DFT results

ordered Sr₁.₅Ca₀.₅Sb (Immm) was studied in r²SCAN+rVV10, where its ε_1 at 633 nm equals 8.7 and its dielectric loss factor ε″ at 633 nm wavelength equals 3.6.
full-Heusler Rh₂MnSn was studied in r²SCAN, where its ε_1 at 633 nm equals 2.9 and its dielectric loss factor ε″ at 633 nm wavelength equals 15.
Sn2SbTe (R-3m) was studied in r²SCAN+rVV10, where its ε_1 at 633 nm equals -17 and its dielectric loss factor ε″ at 633 nm wavelength equals 30.
Mg₅Pd₆Ga (Immm) was studied in r²SCAN, where its ε_1 at 633 nm equals -8.8 and its dielectric loss factor ε″ at 633 nm wavelength equals 6.5.
Ti3Mn2Fe (P4/mmm) was studied in r²SCAN, where its ε_1 at 633 nm equals 3.9 and its dielectric loss factor ε″ at 633 nm wavelength equals 16.
Within r²SCAN, Ta₃Nb₄W (P4/mmm) is found to have an ε_1 at 633 nm of -0.43 and a dielectric loss factor ε″ at 633 nm wavelength of 16.
Sc₂Pd₈As (P4/mmm) was studied in r²SCAN, where its ε_1 at 633 nm equals 11 and its dielectric loss factor ε″ at 633 nm wavelength equals 31.
Mg3RhSn (Cmcm) was studied in r²SCAN, where its ε_1 at 633 nm equals 2.7 and its dielectric loss factor ε″ at 633 nm wavelength equals 17.
LaIrGe₂ (Cmcm) was studied in r²SCAN, where its ε_1 at 633 nm equals 0.03 and its dielectric loss factor ε″ at 633 nm wavelength equals 15.
NbPt2Zn (P4/mmm) was studied in r²SCAN, where its ε_1 at 633 nm equals -1.1 and its dielectric loss factor ε″ at 633 nm wavelength equals 24.
Within r²SCAN, ScTiPd₂ (Fm3̄m) is found to have an ε_1 at 633 nm of -7.4 and a dielectric loss factor ε″ at 633 nm wavelength of 5.5.
Within r²SCAN, Fe8Sn (I4/mmm) is found to have an ε_1 at 633 nm of -3.8 and a dielectric loss factor ε″ at 633 nm wavelength of 17.
Ca₂Ag₃Au₂ (C2/m) was studied in r²SCAN, where its ε_1 at 633 nm equals -8.2 and its dielectric loss factor ε″ at 633 nm wavelength equals 9.4.
NbNiAs2 (Pnma) was studied in r²SCAN, where its ε_1 at 633 nm equals 5.5 and its dielectric loss factor ε″ at 633 nm wavelength equals 19.
ZrMnRuRh (F4̄3m) was studied in r²SCAN, where its ε_1 at 633 nm equals 1.5 and its dielectric loss factor ε″ at 633 nm wavelength equals 26.
Within r²SCAN, Ni₂PdSe₄ (P1̄) is found to have an ε_1 at 633 nm of -5.5 and a dielectric loss factor ε″ at 633 nm wavelength of 17.
Within r²SCAN, V₅B₂P (I4/mcm) is found to have an ε_1 at 633 nm of 3.2 and a dielectric loss factor ε″ at 633 nm wavelength of 24.
ordered YZn₂Ga₀.₅Al₁.₅ (P4̄m2) was studied in r²SCAN, where its ε_1 at 633 nm equals 4.5 and its dielectric loss factor ε″ at 633 nm wavelength equals 27.
Within r²SCAN, Cr₃Fe₃GeAs₂ (P6̄2m) is found to have an ε_1 at 633 nm of 6.1 and a dielectric loss factor ε″ at 633 nm wavelength of 16.
Y₂CoPdGe₄ (Amm2) was studied in r²SCAN, where its ε_1 at 633 nm equals 3.2 and its dielectric loss factor ε″ at 633 nm wavelength equals 13.
Cu5Sn2S7 (C2) was studied in r²SCAN, where its ε_1 at 633 nm equals 5.9 and its dielectric loss factor ε″ at 633 nm wavelength equals 4.9.
Y₈C₃Se₃S (R3̄m) was studied in r²SCAN, where its ε_1 at 633 nm equals 6.7 and its dielectric loss factor ε″ at 633 nm wavelength equals 8.3.
Within r²SCAN, Ti₅Pd₅Pt₂ (C2/m) is found to have an ε_1 at 633 nm of 5.0 and a dielectric loss factor ε″ at 633 nm wavelength of 24.
Within r²SCAN, MgZr₃Ti₂ (P4/mmm) is found to have an ε_1 at 633 nm of -5.1 and a dielectric loss factor ε″ at 633 nm wavelength of 25.
Within r²SCAN, LiBa₂Cu₃Sb₄ (P4̄m2) is found to have an ε_1 at 633 nm of 6.2 and a dielectric loss factor ε″ at 633 nm wavelength of 6.0.
Within r²SCAN, HoTc₂ (P6₃/mmc) is found to have an ε_1 at 633 nm of -8.1 and a dielectric loss factor ε″ at 633 nm wavelength of 30.
Within r²SCAN, Pt12AlSn3 (P4/mmm) is found to have an ε_1 at 633 nm of 13 and a dielectric loss factor ε″ at 633 nm wavelength of 42.
Within r²SCAN, Ni5ZnGa2 (Cmmm) is found to have an ε_1 at 633 nm of -11 and a dielectric loss factor ε″ at 633 nm wavelength of 18.
YMg₆Al (Amm2) was studied in r²SCAN, where its ε_1 at 633 nm equals -19 and its dielectric loss factor ε″ at 633 nm wavelength equals 18.
Pd₆AuSb₂ (C2/m) was studied in r²SCAN, where its ε_1 at 633 nm equals -4.6 and its dielectric loss factor ε″ at 633 nm wavelength equals 15.
Within r²SCAN+rVV10, ZnSbN (Cm) is found to have an ε_1 at 633 nm of 3.0 and a dielectric loss factor ε″ at 633 nm wavelength of 2.3.
Ba₃AsBr₂ (Immm) was studied in r²SCAN+rVV10, where its ε_1 at 633 nm equals 4.0 and its dielectric loss factor ε″ at 633 nm wavelength equals 1.3.